DFT results

When Hf_Ti (site 3 of 4) in triclinic TiVO₃ (P1, No. 1) (1 in 8) is calculated with DFT-r2SCAN (remark: not the ground state), the energy of substitution is -0.47 eV.

We ran DFT (LDA) on As substituting for S (site 3 of 3) in MgCdSSe (P3m1) (1 in 9) (remark: doubtful: it includes the strain energy of another functional's geometry) and found that its energy of substitution is 3.33 eV.

We ran DFT-r2SCAN on W_Pa in tetragonal PaP₂ (P4/nmm, No. 129) (1 in 8) and found that its energy of substitution is 4.11 eV.

When Nb substituting for Mo in W2MoSe2Te4 (P-6m2) (1 in 4) is calculated with MACE-MPA-0 (machine-learned potential) (remark: doubtful: it includes the strain energy of another functional's geometry), the energy of substitution is -0.68 eV.

We ran DFT-HSE06 on Bi_Au in monoclinic Ba₂AuS₃ (C2/m, No. 12) (1 in 5) (remark: doubtful: it includes the strain energy of another functional's geometry) and found that its energy of substitution is 0.41 eV.

We ran DFT-PBEsol on Pd_Pt (next to 10 Pt and 2 W) in tetragonal WPt₈ (I4/mmm, No. 139) (1 in 24) and found that its energy of substitution is -0.04 eV.

When Zr_Mo in orthorhombic MoP₂ (Cmc2₁, No. 36) (1 in 12) is calculated with r2SCAN+D3(BJ)-ATM, the energy of substitution is -0.43 eV.

When Bi at the Ir position in A15 Cr₃Ir (sublattice concentration 1/8) is calculated with r2SCAN+rVV10+SOC, the energy of substitution is 3.08 eV.

We ran DFT (LDA) on Hg_Zn (site 2 of 2) in rhombohedral BaPdZn₂ (R3m, No. 160) (1 in 16) (remark: doubtful: it includes the strain energy of another functional's geometry) and found that its energy of substitution is -0.25 eV.

We ran r2SCAN+SOC on Hf_Nb (8-fold site) in tetragonal Nb₅W₄ (I4/mmm, No. 139) (1 in 15) and found that its energy of substitution is 0.35 eV.

When Ga substituting for Al (next to 6 Rh and 2 Ru) in RuRh5Al6 (Immm) (1 in 12) is calculated with DFT-HSE06, the energy of substitution is 0.85 eV.

When Ti_Fe in rhombohedral Cs₄KLiFe₂F₁₂ (R3̄m, No. 166) (1 in 4) is calculated with r2SCAN+rVV10 (remark: doubtful: it includes the strain energy of another functional's geometry), the energy of substitution is -4.23 eV.

We ran PET-OMAD-S (machine-learned potential) on In substituting for Al in LaZnAl (P4/nmm) (1 in 8) and found that its energy of substitution is 0.11 eV.

We ran DFT (LDA) on As_Zn in zincite (ZnO) (1 in 24) (remark: doubtful: it includes the strain energy of another functional's geometry) and found that its energy of substitution is 3.22 eV.

We ran DFT-HSE06 on S substituting for O (next to 2 Ca and 4 Sr) in Sr3CaO4 (Cmmm) (1 in 16) and found that its energy of substitution is 2.20 eV.

When Ba_Sr (next to 6 Au and 12 Pd) in orthorhombic Sr₂Pd₅Au₅ (Pmmm, No. 47) (1 in 4) is calculated with MACE-MPA-0 (machine-learned potential), the energy of substitution is 0.11 eV.

When Au substituting for Pd in L12 Pd3Sn (Pm-3m) (1 in 24) is calculated with DFT-HSE06 (remark: doubtful: it includes the strain energy of another functional's geometry), the energy of substitution is 0.53 eV.

We ran SevenNet-0 (machine-learned potential) on Pd_Ir in orthorhombic La₂IrGe₃ (Fmmm, No. 69) (1 in 4) and found that its energy of substitution is -0.39 eV.

When I_S (site 1 of 5) in trigonal ZrSn₃S₅Te₃ (P3m1, No. 156) (1 in 15) is calculated with DFT (LDA) (remark: doubtful: it includes the strain energy of another functional's geometry), the energy of substitution is -0.04 eV.

We ran PET-MAD-S 1.6 (machine-learned potential) on Lu substituting for Y in Y2Sc3In3N8 (C2/m) (1 in 4) and found that its energy of substitution is -0.47 eV.

When Zn_Cd (site 3 of 4) in monoclinic Cd₂SeTe (Cm, No. 8) (1 in 16) is calculated with DFT-HSE06, the energy of substitution is 0.00 eV.

We ran rMS-RPBEl on Pb substituting for Tl (site 1 of 2) in RbLaTl2I6 (R3) (1 in 6) (remark: doubtful: it includes the strain energy of another functional's geometry) and found that its energy of substitution is 1.95 eV.

We ran PET-OMat-S (machine-learned potential) on Ca_Ba (site 1 of 2) in trigonal Ba₃ScRu₂O₉ (P3̄m1, No. 164) (1 in 6) and found that its energy of substitution is 0.31 eV.

When Pt_Ni in monoclinic WNi₄ (C2/m, No. 12) (1 in 24) is calculated with DFT-PBEsol, the energy of substitution is -0.20 eV.

When a vanadium substitutional on Mo (site 1 of 2) in trigonal Mo₂SnS₆ (P3m1, No. 156) (1 in 8) is calculated with MACE-MPA-0 (machine-learned potential) (remark: doubtful: it includes the strain energy of another functional's geometry), the energy of substitution is 0.24 eV.

We ran r2SCAN+D3(BJ) on Br substituting for Te (site 2 of 3) in Mg2Cd3Se2Te3 (Cm) (1 in 9) and found that its energy of substitution is 0.58 eV.

When Al_Ge (next to 2 Ge and 6 Sc) in orthorhombic ScGe₂ (Cmcm, No. 63) (1 in 36) is calculated with PET-OMat-S (machine-learned potential), the energy of substitution is 0.50 eV.

We ran DFT-PBEsol on Br_F (3-fold site) in β-BaZrF₆ (1 in 24) and found that its energy of substitution is 3.67 eV.

We ran DFT-PBEsol on Pt_Ti in L12 TiRh₃ (1 in 8) and found that its energy of substitution is 2.66 eV.

We ran DFT-r2SCAN on In_Zn (site 2 of 3) in orthorhombic Sr₂Zn₄AlSn₃ (C222, No. 21) (1 in 12) and found that its energy of substitution is 0.29 eV.

When Al substituting for Si in LaW2Si2C (P4/mmm) (1 in 8) is calculated with MS0 (remark: doubtful: it includes the strain energy of another functional's geometry), the energy of substitution is 0.21 eV.

We ran DFT-r2SCAN on Fe_Si in tetragonal Co₂HfSi₂ (I4/mmm, No. 139) (1 in 10) and found that its energy of substitution is 2.84 eV.